Simulation summary

Within r²SCAN molecular dynamics, the recoil ejection of Mg from the surface of initially bare MgO(100), with O replaced by 2 F at 5.7 per nm² (outward kick perpendicular to the surface on the Mg atom (1 Mg-O plus 4 Mg-F surface bonds, 0.16 Å below the top atom), 1.41 nm² supercell at 0 K) (remark: not checked against measurements) is found to have an estimated outward kinetic energy of the ejected Mg atom after a recoil of 13.44 eV of 0.48 eV and an estimated outward kinetic energy of the ejected Mg atom after a recoil of 17.06 eV of 4.37 eV.